Simulation summary

When an O atom (bonded to 3 In and 1 Zn; 2.44 Å from the defect) at an O vacancy (charge +2; the missing O was bonded to 3 In and 1 Zn; nearest metals In at 2.0 Å, Zn at 2.2 Å, In at 2.2 Å, In at 2.9 Å and Zn at 3.1 Å) in In-Ga-Zn oxide (amorphous, 10:1:1 metal atomic ratio) is calculated with DFT (r2SCAN) (remark: not checked against measurements; a learned potential made the glass; includes a lasting rearrangement of the glass; without the cell's charged background, about 0.2 eV higher per unit of positive charge; with the core hole its sign may differ), the initial-state ΔBE(O 1s) vs. the O mean in the defect-free film is 0.43 eV and the O 1s binding energy shift in the initial-state approximation, relative to the same atom without the defect is 0.08 eV. We ran DFT (r2SCAN) on an O atom (bonded to 2 In and 2 Ga; to 1 In and 2 Ga without the defect; 2.97 Å from the defect) at an O vacancy (charge 0; the missing O was bonded to 3 In and 1 Ga; nearest metals Ga at 1.6 Å, In at 2.0 Å, In at 2.3 Å, In at 2.7 Å and Ga at 3.4 Å) in amorphous In-Ga-O with In:Ga = 3:1 (remark: not checked against measurements; a learned potential made the glass; it may ionize in a larger cell; with the core hole its sign may differ) and found that its initial-state ΔBE(O 1s) vs. the O mean in the defect-free film is -0.08 eV and its O 1s binding energy shift in the initial-state approximation, relative to the same atom without the defect is 0.07 eV. We ran DFT (r2SCAN) on an O atom (bonded to 4 In; 3.26 Å from the defect) at interstitial H (charge -1; as H on metal; nearest metals In at 1.7 Å, Ga at 2.6 Å, In at 2.8 Å, In at 3.0 Å and In at 3.4 Å) in amorphous In-Ga-O with In:Ga = 2:1 (remark: not checked against measurements; a learned potential made the glass; usually not the lowest form at this charge; includes a lasting rearrangement of the glass; without the cell's charged background, about 0.2 eV higher per unit of positive charge; with the core hole its sign may differ) and found that its initial-state ΔBE(O 1s) vs. the O mean in the defect-free film is 0.36 eV and its O 1s binding energy shift in the initial-state approximation, relative to the same atom without the defect is 0.27 eV. We ran DFT (r2SCAN) on an O atom (bonded to 2 In, 1 Ga and 1 Zn; 2.60 Å from the defect) at an O vacancy holding one H (charge +1; as H on metal; the missing O was bonded to 1 In and 2 Ga; nearest metals Ga at 1.7 Å, Ga at 2.2 Å, In at 2.3 Å, In at 3.0 Å and Zn at 3.4 Å) in In-Ga-Zn oxide (amorphous, 2:1:1 metal atomic ratio) (remark: not checked against measurements; a learned potential made the glass; without the cell's charged background, about 0.2 eV higher per unit of positive charge; with the core hole its sign may differ) and found that its initial-state ΔBE(O 1s) vs. the O mean in the defect-free film is -0.20 eV and its O 1s binding energy shift in the initial-state approximation, relative to the same atom without the defect is -0.03 eV. When an O atom (bonded to 2 Ga and 1 Zn; 2.88 Å from the defect) at an O vacancy holding one H (charge -1; as H on metal; the missing O was bonded to 1 In, 1 Ga and 2 Zn; nearest metals Zn at 1.6 Å, Zn at 1.8 Å, Ga at 2.2 Å, In at 2.3 Å and Zn at 2.6 Å) in amorphous In-Ga-Zn oxide (In:Ga:Zn = 1:3:6) is calculated with DFT (r2SCAN) (remark: not checked against measurements; a learned potential made the glass; it may ionize in a larger cell; metals trap two of the electrons, and in HSE06 such forms are almost never as stable as charge +1; without the cell's charged background, about 0.2 eV higher per unit of positive charge; with the core hole its sign may differ), the initial-state ΔBE(O 1s) vs. the O mean in the defect-free film is 0.14 eV and the O 1s binding energy shift in the initial-state approximation, relative to the same atom without the defect is 0.12 eV. When an O atom (bonded to 3 Ga; 2.65 Å from the defect) at an O vacancy (charge 0; the missing O was bonded to 3 Ga; nearest metals Ga at 1.5 Å, Ga at 1.6 Å, Ga at 2.3 Å, In at 3.5 Å and Ga at 3.7 Å) in amorphous In-Ga-O with In:Ga = 1:5 is calculated with DFT (r2SCAN) (remark: not checked against measurements; a learned potential made the glass; with the core hole its sign may differ), the initial-state ΔBE(O 1s) vs. the O mean in the defect-free film is 0.03 eV and the O 1s binding energy shift in the initial-state approximation, relative to the same atom without the defect is 0.21 eV. When an O atom (bonded to 1 In and 3 Ga; 3.14 Å from the defect) at an O vacancy holding one H (charge -1; as H on metal; the missing O was bonded to 2 In, 1 Ga and 1 Zn; nearest metals In at 1.8 Å, Zn at 1.9 Å, Ga at 2.3 Å, In at 2.6 Å and Zn at 3.0 Å) in amorphous InGaZnO4 is calculated with DFT (r2SCAN) (remark: not checked against measurements; a learned potential made the glass; it may ionize in a larger cell; metals trap two of the electrons, and in HSE06 such forms are almost never as stable as charge +1; without the cell's charged background, about 0.2 eV higher per unit of positive charge; with the core hole its sign may differ), the initial-state ΔBE(O 1s) vs. the O mean in the defect-free film is 0.37 eV and the O 1s binding energy shift in the initial-state approximation, relative to the same atom without the defect is 0.03 eV. When an O atom (neighbours In at 2.05 Å (which has 4 O), In at 2.16 Å (5 O), In at 2.31 Å (6 O), In at 2.35 Å (6 O); 2.18 Å from the defect) at an O vacancy (charge +2; the missing O was bonded to 3 In and 1 Ga; nearest metals In at 2.4 Å, In at 2.4 Å, Ga at 2.5 Å, In at 2.6 Å and Ga at 3.1 Å) in amorphous In-Ga oxide (In:Ga = 1:1) is calculated with DFT (r2SCAN) (remark: not checked against measurements; a learned potential made the glass; includes a lasting rearrangement of the glass; without the cell's charged background, about 0.2 eV higher per unit of positive charge; with the core hole its sign may differ), the initial-state ΔBE(O 1s) vs. the O mean in the defect-free film is 0.37 eV and the O 1s binding energy shift in the initial-state approximation, relative to the same atom without the defect is 0.80 eV.